Simulation summary

PBEsol+D3(BJ) predicts that orthorhombic CuHS [Aem2, #39] has a direction-averaged hole mass mh (harmonic mean) of 0.510 mₑ.
DFT-PBEsol gives monoclinic MgZn3O4 [Pm, #6] (uniaxial [001] strain of +1.5%, laterally clamped) (remark: without LO-TO splitting) a top zone-centre optical mode of 532 cm^-1.